DFT results

At the PET-OMat-S (machine-learned potential) level, Sn_{C}⁰ (next to 3 Si and 1 Sn) in trigonal ordered Ge₀.₅SiSn₀.₅C (P3m1) (24-site supercell, all Δμ = 0 relative to the elemental phases) shows a formation energy E_f of 0.6 eV.

According to PBE, N_{C}⁰ in rhombohedral C1 Ca1 N2 (R-3m) (32-site supercell, all Δμ = 0 relative to the elemental phases) has a formation energy E_f of 3.6 eV.